First-principles data

## Pt(111) surface, no adsorbates or surface termination groups, reaction W(CO)6 → W(CO)5* + CO* (dissociative adsorption), slab model with a 1.07 nm² lateral cell
r²SCAN+rVV10 results
remark: its electronic state is in doubt
d(W–C) at the TS (bond cleaved): 2.75 angstrom
lower bound on the imaginary frequency of the transition state: 127 cm-1